Simulation summary

crystal  space group  system  theory  remark  result
BiCoRh2  I4/mmm, no. 139  -  WC  -  orbital magnetic moment of the most magnetic element 0.165 Bohr magnetons
PbSi3CGe3  P3m1, no. 156  -  PET-OMAD-S (machine-learned potential)  -  cell volume per atom 20.5 Å³/atom
MoNbB2  Amm2, no. 38  -  SCAN  doubtful: it includes the strain energy of another functional's geometry  formation energy -0.62 eV per atom
InGaP2  P3m1  -  vdW-DF2  -  formation energy -0.28 eV per atom
Ti2Al2C3  C2/m  -  MACE-MPA-0 (machine-learned potential)  without LO-TO splitting  highest-frequency Γ mode without LO–TO splitting 730 cm⁻¹
CrAgBaTe3  P21/m, no. 11  FM  DFT (PBEsol)  -  lowest optical phonon frequency at Γ (imaginary shown as negative) 38.35 cm⁻¹
SnTa2TiC4  R3m, no. 160  -  PET-OMAD-S (machine-learned potential)  without LO-TO splitting  highest-frequency Γ mode without LO–TO splitting 692 cm⁻¹
AlLa2Si  Amm2, no. 38  biaxial ε∥ = -3%, (010) plane  DFT (r2SCAN)  -  unit cell dimension a 6.744 Å; length of lattice vector b 4.763 Å; unit-cell parameter c 13.18 Å; volumetric mass density 5.223 g/cc; nearest-neighbor distance averaged over all atoms 2.849 Å; smallest first-neighbour distance of aluminum 2.574 Å
GaCoRuTa  P-42m, no. 111  -  DFT (r2SCAN)  -  calculated E_gap 0.00 eV
MnSmSi  P4/nmm, no. 129  -  MS-B86bl  doubtful  density of electronic states g(E) within roughly 0.2 eV on either side of the Fermi level 2.151 states/eV per atom; spin polarization near the Fermi level 75.77 %; maximum spin magnetic moment on a single atom 5.515 Bohr magnetons
PbCdSeTe  P4/nmm, no. 129  -  DFT (r2SCAN)  doubtful  589 nm refractive index 4.812
SnAlFe14  Cmmm, no. 65  -  GAM  -  net magnetic moment μ 2.23 μB/atom
Pd2Ni3Co3  Pmmm, no. 47  -  hybrid DFT (HSE06)  -  net magnetic moment μ 1.18 μB/atom
Mn5SeTe4  I-4m2, no. 119  using the Cd5SeTe4 cell parameters  PBEsol+DMFT  -  largest local d moment surviving at long times in the paramagnet 4.856 Bohr magnetons; instantaneous d-shell moment (maximum over sites) 4.871 Bohr magnetons
C18H10Cl2Bi2  P21/c, no. 14  -  DFT-LDA  -  effective mass of electrons 1.77 mₑ
CdPb3S4  P-43m, no. 215  -  r2SCAN+rVV10  -  cell volume per atom 32.6 Å³/atom